| Formula | Space group | Case | Method | Remark | Result |
|---|---|---|---|---|---|
| Heusler FeCo2Ge | Fm-3m | Cr_Fe, 1 out of 8 | PBEsol | - | mean density of states in a window of roughly ±0.4 eV centred on EF 1.034 states/eV per atom; spin polarization near the Fermi level -59.81 %; total spin moment per cell 43.09 μ_B; maximum local spin moment 2.834 μ_B |
| Cr2Hf2C3 | P-1 | - | HSE06 | - | mean density of states in a window of roughly ±0.4 eV centred on EF 0.397 states/eV per atom |
| Fe2Si | P-3m1 | Cr substituting for Si, 1 in 12 | OFR2 | doubtful | mean density of states in a window of roughly ±0.4 eV centred on EF 0.613 states/eV per atom; spin polarization near the Fermi level 27.11 %; total spin moment per cell 22.48 μ_B; maximum local spin moment 2.551 μ_B |
| V3Cu | Pm-3n | Mn_V, 1 out of 24 | PBEsol | - | mean density of states in a window of roughly ±0.4 eV centred on EF 1.349 states/eV per atom; spin polarization near the Fermi level 1.00 %; total spin moment per cell 2.628 μ_B; maximum local spin moment 0.325 μ_B |
| Sc3ZrGe2C2 | P3m1 | - | SOGGA11 | - | mean density of states in a window of roughly ±0.4 eV centred on EF 0.285 states/eV per atom |
| CaAgZn4 | F-43m | Sr_Ca, 1 out of 4 | PBEsol | - | mean density of states in a window of roughly ±0.4 eV centred on EF 0.391 states/eV per atom |
| 1T'-tantalum(IV) telluride | - | La_Ta (site 2 of 2), doped with 16.7% lanthanum | HSE03 | - | mean density of states in a window of roughly ±0.4 eV centred on EF 0.456 states/eV per atom |
| ScZrP2 | P4/mmm | B_P (next to 2 Sc and 4 Zr), 1 out of 16 | HSE06 | - | mean density of states in a window of roughly ±0.4 eV centred on EF 0.236 states/eV per atom |
| MnPt8 | I4/mmm | - | r2SCAN | - | mean density of states in a window of roughly ±0.4 eV centred on EF 0.974 states/eV per atom; spin polarization near the Fermi level 16.82 %; maximum local spin moment 3.997 μ_B |
| BaSrCa2Pt | P2/m | - | PBEsol | - | mean density of states in a window of roughly ±0.4 eV centred on EF 0.820 states/eV per atom |
| Np2Pd2In | P4/mbm | - | r2SCAN | not the ground state; doubtful: the cells may be in different spin or electronic states, so their differences needn't come from the stated change | mean density of states in a window of roughly ±0.4 eV centred on EF 0.991 states/eV per atom; spin polarization near the Fermi level 45.30 % |
| UPtGa | P-62m | Si_Ga, doped with 16.7% silicon | PBEsol | - | mean density of states in a window of roughly ±0.4 eV centred on EF 1.799 states/eV per atom; spin polarization near the Fermi level 68.59 %; total spin moment per cell 12.69 μ_B; maximum local spin moment 1.837 μ_B |